* CaPd3Ge2 in P6/mmm: r2SCAN total magnetic moment per atom 0.00 Bohr magnetons per atom
* Lu6Co6Ni16Al in Fm-3m: r2SCAN total magnetic moment per atom 0.46 Bohr magnetons per atom
* BaAgAs in P-6m2: r2SCAN total magnetic moment per atom 0.00 Bohr magnetons per atom
* MgSn2WO6 in R3m: r²SCAN+rVV10 total magnetic moment per atom 0.00 Bohr magnetons per atom
* Li6SrON2 in R3m: r2SCAN total magnetic moment per atom 0.00 Bohr magnetons per atom
* RbScCl3 in Pnma: r2SCAN total magnetic moment per atom 0.00 Bohr magnetons per atom
* TiMo in Fd-3m: PBE total magnetic moment per atom 0.00 Bohr magnetons per atom
* K4CuF6 in I4/mmm: r2SCAN (remark: the magnetic order is undecided) total magnetic moment per atom 0.09 Bohr magnetons per atom
* Ta5SnSi2 in I4/mcm: r2SCAN total magnetic moment per atom 0.00 Bohr magnetons per atom
* KLiPt in P63/mmc: r2SCAN total magnetic moment per atom 0.00 Bohr magnetons per atom
* GeSiH6Br2 in Cm: r²SCAN+D4 total magnetic moment per atom 0.00 Bohr magnetons per atom
* Cs3Cd8Sn in I-4m2: r2SCAN total magnetic moment per atom 0.00 Bohr magnetons per atom